Formula  Space group  Functional  Remark  Cell volume per atom [Å^3/atom]
AlHgSBr  Cm  MACE-MPA-0 (machine-learned potential)  doubtful: it relaxed to a cell whose proportions differ from the given one's by over 8%  33
Mg4S2SeTe  Cm  r2SCAN  -  26
Ru<sub>2</sub>CO  I4<sub>1</sub>/amd  PBEsol  -  11
CuNa<sub>2</sub>LiO<sub>2</sub>  I4/mmm  SevenNet-l3i5 (machine-learned potential)  -  14